DFT results

Mo Σ3(111) grain boundary by r2SCAN (on a learned potential's structure, coarse mesh) => boundary energy 2.283 J/m²